First-principles data

| Crystal | Symmetry | System | Functional | Remark | Result | measured |
|---|---|---|---|---|---|---|
| cubic niobium dioxide | Pa-3, no. 205 | - | PBEsol | - | formation energy -2.43 eV per atom | NbO2 (I41/a): formation enthalpy -796.2 kJ/mol (298 K) |
| monoclinic Cu4SiGeTe6 | Cm, no. 8 | biaxially strained by -1.6% in the (100) plane | PBEsol | - | calculated band gap 0.00 eV | - |
| VAsO5 | P4/nmm | on the lattice of VPO5 | rev-vdW-DF2 | doubtful: two programs disagree under rev-vdW-DF2 | mean electron effective mass 1.76 electron masses | - |
| Al6MoO12 | R-3 | - | HSE06 | - | density 4.383 g/cm³; mean distance to the nearest neighbour 1.856 Å; lattice constant a 8.574 Å; lattice constant c 8.031 Å; mean distance from the Al site to its 7 nearest neighbours 2.053 Å | - |
| Cs2TeO2F4 | I4/mmm | at 2 GPa | r2SCAN | - | calculated smallest direct gap 3.944 eV | - |
| Cd3SnS3Se | P4/mmm | on the lattice of Cd3ZnS3Se | MS2 | - | density of states within about 0.2 eV of the Fermi level 0.148 states/eV per atom | - |
| Fe3GaZn2 | P4/mmm | - | r2SCAN | doubtful | net magnetic moment 1.22 μB per atom | - |
| orthorhombic NbCr2TiO8 | C222, no. 21 | under an applied pressure of 3 GPa | r2SCAN | - | density of states within about 0.4 eV of the Fermi level 0.180 states/eV per atom; spin polarisation near the Fermi level 100 %; largest spin moment on one atom 2.473 μB | - |
| trigonal WVS2Se2 | P-3m1, no. 164 | - | r2SCAN+D3(BJ) | - | density of states within about 0.4 eV of the Fermi level 0.184 states/eV per atom; spin polarisation near the Fermi level -45.23 %; shear modulus (Hill average) 35.54 GPa; Young's modulus (Hill average) 87.31 GPa; elastic constant C11 197.9 GPa; elastic constant C12 50.81 GPa | - |
| triclinic CuAs2O6 | P-1, no. 2 | uniaxially strained by -1.6% along [010] | HSE06+D3 | - | calculated band gap 3.93 eV | - |
| orthorhombic lutetium monogermanide | Cmcm, no. 63 | fixed YGe cell | MS-PBEl | - | density of states within about 0.2 eV of the Fermi level 0.463 states/eV per atom; mean Fermi velocity 5.183 10⁵ m/s | - |
| rhombohedral NiCo2Fe2 | R3m, no. 160 | - | PBEsol | - | calculated band gap 0.00 eV | - |